Calculations on the transition state of the gas-phase ligand exchange Cu(iPr-amd) + Al(CH3)3 → Cu(CH3) + Al(iPr-amd)(CH3)2 (singlet path, step 2 of 2; iPr-amd: N,N'-diisopropylacetamidinate) with ωB97X-D3(BJ) yield an Al-N bond distance (bond that forms during the reaction) of 1.91 Å and an Al-N Mayer bond order (bond formed by the reaction) of 1.04. With PBE0-D3(BJ), we obtain for gaseous Al(NMe2)3 a d(Al-N), centre to ligand of 1.777 Å, an IAO charge on the central Al of 1.19 e and a QTAIM charge on the central Al of 2.43 e. Calculations on the intermediate in the aqueous cleavage of the Al-N bond of Al(OH)2(H2O)-NHAl(OH)2(H2O) (a cluster model of AlN) by acetic acid (3 further explicit waters, etchant at 1 mol/L, a path on which the metal first binds the new group; at this point: with the bond whole and a new group other than water on the metal) with B3LYP-D4/C-PCM yield a r(Al–N_leaving) of 1.927 Å. With ωB97X-D3(BJ), we obtain for the product complex of the gas-phase protolysis Al(N(CH3)2)3 + HCl → Al(N(CH3)2)2Cl + HN(CH3)2 (singlet) a scissile Al–N bond distance of 2.03 Å, a Mayer bond order of the Al–N bond broken in the reaction of 0.56, a scissile H–Cl bond distance of 3.09 Å, a Mayer bond order of the H–Cl bond broken in the reaction of 0.00, an Al-Cl bond distance (bond that forms during the reaction) of 2.16 Å and an Al-Cl Mayer bond order (bond formed by the reaction) of 1.07. Calculations on an intermediate of the gas-phase ligand exchange Al(N(CH3)2)3 + BH3 → AlH(N(CH3)2)2 + BH2N(CH3)2 (singlet, with both the old and the new bonds) with ωB97X-D3(BJ) yield a scissile Al–N bond distance of 1.91 Å, a Mayer bond order of the Al–N bond broken in the reaction of 0.72, a scissile B–H bond distance of 1.29 Å, a Mayer bond order of the B–H bond broken in the reaction of 0.60, an Al-H bond distance (bond that forms during the reaction) of 1.79 Å and an Al-H Mayer bond order (bond formed by the reaction) of 0.38.